Simulation summary

TiPt2O6 in P42/mnm by r²SCAN+U => lowest principal coefficient of thermal expansion at 300 K from r2SCAN+U 2.2 ppm/K, r2SCAN+U linear expansion coefficient αL along the direction of greatest thermal expansion at 300 K 3.8 ppm/K